First-principles data

Sc_Ti in O9 Ti3 Y2 (Pnma) was studied in the study of a defect (r2SCAN, against HSE06's band edges), where its E_form (mid-gap Fermi level, growth conditions favoring the defect) equals 0.92 eV.
Al1 As1 Cd1 Se1 (R3m) was studied in HSE, where its theoretical minimum direct energy gap equals 2.02 eV.
B4 Ba5 F2 O12 Zn2 (C2/c) was studied in HSE, where its theoretical minimum direct energy gap equals 5.46 eV, its theoretical band gap including spin-orbit coupling equals 5.40 eV, its crystallographic density Dx equals 4.95 g/cc and its energy relative to competing phases equals 7 meV atom⁻¹.
Within DD-RSH-CAM with spin-orbit coupling, wolframite indium tantalate (P2/c) is found to have a theoretical energy by which the lowest direct gap exceeds the band gap with the DD-RSH-CAM functional of 0.16 eV.
Within HSE, olivine-type LiScSiO4 is found to have a heat of formation of -3.12 eV/atom.
Within r²SCAN, a (100) slab of Al1 O1 Ti3 (Pm-3m) is found to have a surface energy of 1.46 J/m^2.
Within r2SCAN+rVV10, Hf3B3C (Cmcm) is found to have an atomic volume of 11.5 Å^3/atom.
Al2 Ni1 Zr6 (P-62m) was studied in r²SCAN, where its heat of formation equals -0.37 eV/atom.
Within r²SCAN, a (110) slab of Li1 Ni1 Ru1 Si1 (F-43m) is found to have a r2SCAN E_ads(H2O, molecular) of -0.67 eV.
Within r2SCAN+rVV10, MgGa2SnAs4 (I-42m) is found to have a theoretical minimum direct energy gap of 0.82 eV and a theoretical band gap including spin-orbit coupling of 0.72 eV.
Within r²SCAN, V2Al3 (C2/m) is found to have a crystallographic density Dx of 4.24 g/cc, a cohesion energy of 4.30 eV/atom and a density of states at the Fermi level of 0.32 per eV per atom.
Within LDA, B3 Pd16 (C2/c) is found to have a K0 of 214 GPa.
A (114) slab of Ba2 Rh2 Sn1 (Immm) was studied in r²SCAN, where its workfunction equals 2.18 eV.
Within r²SCAN, BaCuAs2O7 (P21/c) is found to have a heat of formation of -1.73 eV/atom.
Within HSE, As2Te2S (P21/c) is found to have a theoretical Eg of 1.21 eV.
Ca15 Sb16 Sr8 V1 (Cm) was studied in HSEsol, where its theoretical Eg equals 1.43 eV.